When the etch step (*O)2SiF2 + COF2(g) → (*O)SiF3 + *OCOF (COF2 breaking the Si-O back bond) on α-quartz SiO2(0001) with a surface F density of 9.7 nm⁻² (1.44 nm² surface cell) is calculated with transition-state theory on rev-vdW-DF2//r2SCAN+rVV10 (remark: r2SCAN+rVV10 missed its lab check on barriers), the log10 of the rate of passage through the TS in s⁻¹ per free site from the gas-phase reactant at 1 Torr and 25 °C is -35.1, the log10 of the rate of passage through the TS in s⁻¹ per free site from the gas-phase reactant at 1 Torr and 250 °C is -20.0, the log10 of the rate of passage through the TS in s⁻¹ per free site from the gas-phase reactant at 1 Torr and 600 °C is -11.7, the log10(k/s⁻¹) for barrier crossing from the adsorbed state at 25 °C is -27.3 and the log10(k/s⁻¹) for barrier crossing from the adsorbed state at 250 °C is -11.1.

We ran transition-state theory on r2SCAN+rVV10 on the reaction Si2H6(g) + H* → Si2H5* + H2(g) (exchange with a surface group; the molecule's Si atom gives one of its own H atoms to the leaving group, and takes the surface's) at a surface Si atom on Si(111):H (1.15 nm² supercell) (remark: not checked against measurements) and found that its lg(r/s⁻¹) per vacant site for reaction from the gas phase at 400 °C and 1 Torr is -10.1, its lg(r/s⁻¹) per vacant site for reaction from the gas phase at 600 °C and 1 Torr is -6.6, its lg(r/s⁻¹) per vacant site for reaction from the gas phase at 800 °C and 1 Torr is -4.4, its lg(r/s⁻¹) per vacant site for reaction from the gas phase at 1000 °C and 1 Torr is -2.8 and its log10(k/s⁻¹) from the adsorbed state at 400 °C is -1.7.